Task: estimate the ωB97M-V/SMD//B3LYP-D4 result for the first intermediate in the aqueous cleavage of the Si-O bond of SiF3-OSi(OSiH3)3 (a cluster model of SiO2) by HF with H3O⁺ (3 further explicit waters, etchant at 1 mol/L, its parts already together, associative path; at this point: adduct).
Answer: Si-O Wiberg bond order (bond to the leaving group) 0.67, intrinsic atomic orbital charge on the central Si 2.05 e and intrinsic atomic orbital charge on the leaving O -1.01 e